First-principles data

| Formula | Case | Method | Remark | Core-level Ga 2p binding-energy shift (relative to its element's mean in the defect-free film) [eV] |
|---|---|---|---|---|
| amorphous InGaZnO4 (cooled at 3 K/ps) | Ga atom (neighbours O at 1.81, 1.83 and 1.92 Å; H at 1.65 Å; nearest metal Zn at 3.06 Å; 1.65 Å from the defect) at an O vacancy holding two H (charge +2; as one H on metal and a hydroxyl; the missing O was bonded to 1 In, 1 Ga and 2 Zn; nearest metals Ga at 1.9 Å, Zn at 2.1 Å, Zn at 2.5 Å, In at 2.6 Å and Ga at 3.5 Å) | LAK ΔSCF on r2SCAN geometries | not checked against measurements; a learned potential made the glass; includes a lasting rearrangement of the glass; without the cell's charged background, about 0.2 eV higher per unit of positive charge | -0.04 |